First-principles data

r2SCAN on r2SCAN+rVV10 geometries predicts that an O atom (bonded to C, and to Hf of the surface) of intact adsorbed HCOOH on hydroxylated (001) face of monoclinic-phase HfO2 bearing 7.6 bridging OH groups per square nanometer (adsorbed at an areal density of 0.95/nm²) (remark: at best metastable, as a reacted form is lower) has an O Bader charge (ground state) of -1.24 e, a QTAIM charge of O in the presence of the core hole, including the hole's charge of -0.71 e and a ΔN_Bader of the adsorbate (core-hole state minus ground state, overestimates charge transfer) of 0.14. r2SCAN on r2SCAN+rVV10 geometries predicts that a surface O atom (bonded to H and Zr, and to Hf of the adsorbate; 0.1 Å below the adsorbate-free surface's top heavy atom; one of 2 alike) beside the adsorbed product of the step O-H* + Hf(NEtMe)4 → O-Hf(NEtMe)3* + HNEtMe on hydroxylated monoclinic (-111) ZrO2 with surface densities of 2.3 × 10¹⁴ cm⁻² terminal OH, 2.3 × 10¹⁴ cm⁻² bridging OH and 2.3 × 10¹⁴ cm⁻² H2O (adsorbed at an areal density of 0.75/nm²) (remark: the product may have lower forms) has an O Bader charge (ground state) of -1.33 e, a QTAIM charge of O in the presence of the core hole, including the hole's charge of -0.83 e and an initial-state O 1s CLS range over like atoms (max − min) of 0.33 eV.